Computed values

We ran r2SCAN on monoclinic FeSb₂Se₄ in C2/m and found that its mean-field ordering temperature is 121 K.

When Au-197 Moessbauer spectrometry of tetragonal magnesium nickel gold nitride (Mg₂NiAuN) in P4/mmm is calculated with r2SCAN, the QS(Au) is -0.87 mm/s, the principal component of the electric field gradient at the gold site is -8.24 ×10²¹ V/m² and the η_Q(Au) is 0.03.